Formula; Space group; System; Theory; Energy relative to the R3c order [meV/atom]
LiTaO3; R3; R3 atomic arrangement with 61% mixed pairs; MACE-MPA-0 (machine-learned potential); 134.3
ScGaO3; R-3; R-3 atomic arrangement with 38% mixed pairs; DFT-PBEsol; -0.764
GaAlO3; R-3; R-3 order with 25% unlike pairs; DFT-PBE; -1.407